First-principles data

Within r2SCAN on r2SCAN+rVV10 geometries, an N atom (bonded to N) of intact adsorbed N2O on amorphous HfO2 surface with F at an areal density of 6.7 atoms/nm² (coverage = 0.84/nm2) (remark: one small patch, and a learned potential made the glass; the surface is metastable, as it has a lower form) is found to have a ground-state q_Bader(N) of 0.53 e.

Within DFT-r2SCAN, the V(N)-Al(B) complex in h-BN (using measured cell parameters, net charge +1) (remark: the vacancy's electrons may be shared out unevenly) is found to have an average Bader charge of 2 N atoms 3.0 Å from the defect center of -2.22 e, an average Bader charge of 2 B atoms 3.3 Å from the defect center of 2.22 e and a q_Bader(B) for one atom 3.4 Å from the defect center of 2.21 e.

Within DFT-r2SCAN, the V(Ga)-Sc(Ga) complex in wurtzite GaN (in the q = -3 charge state) is found to have a q_Bader(N) for one atom 3.5 Å from the defect center of -1.67 e, a q_Bader(Ga) for one atom 3.8 Å from the defect center of 1.60 e, a q_Bader(Ga) for one atom 4.1 Å from the defect center of 1.61 e and an average Bader charge of 2 Ga atoms 4.4 Å from the defect center of 1.60 e.

An N atom (bonded to 2 C and Sn; one of 2 alike) of intact adsorbed Sn(NMe2)4 on pristine aluminum (111) substrate (coverage = 0.91/nm2) was studied in r2SCAN on r2SCAN+rVV10 geometries (remark: partly dissociated, with a bond stretched by over 18%; at best metastable, as a reacted form is lower), where its ground-state q_Bader(N) equals -1.28 e.